According to r²SCAN, tetragonal ZnRh5Ca2As2 in P4/mbm has a mean Bader charge (Ca) of 1.35 e, a mean Bader charge (Rh) of -0.51 e, a mean Bader charge (Zn) of 0.23 e and a mean Bader charge (As) of -0.19 e.
According to r²SCAN, tetragonal InPt3Sc4 in P4/mmm has a mean Bader charge (Sc) of 1.63 e, a mean Bader charge (Pt) of -1.91 e and a mean Bader charge (In) of -0.78 e.
At the r2SCAN+rVV10 level, monoclinic UK2Sb2Se6 in C2/m shows a mean Bader charge (K) of 0.81 e, a mean Bader charge (U) of 1.97 e, a mean Bader charge (Sb) of 1.08 e and a mean Bader charge (Se) of -0.96 e.
According to r²SCAN, HfTiInC in P-6m2 has a mean Bader charge (Hf) of 1.58 e, a mean Bader charge (Ti) of 1.50 e, a mean Bader charge (In) of -0.86 e and a mean Bader charge (C) of -2.21 e.
According to r²SCAN, orthorhombic Zn10AgCa in Pmmm has a mean Bader charge (Ca) of 1.36 e, a mean Bader charge (Ag) of -0.04 e and a mean Bader charge (Zn) of -0.13 e.
At the r²SCAN level, rhombohedral Co6Nb7 in R-3m shows a mean Bader charge (Nb) of 0.64 e and a mean Bader charge (Co) of -0.75 e.
At the r²SCAN level, cubic IrMoHf2 in Fm-3m shows a mean Bader charge (Hf) of 1.47 e, a mean Bader charge (Mo) of -0.71 e and a mean Bader charge (Ir) of -2.23 e.
According to r²SCAN, Cu3AmTe3 in R-3 has a mean Bader charge (Cu) of 0.23 e, a mean Bader charge (Am) of 1.37 e and a mean Bader charge (Te) of -0.69 e.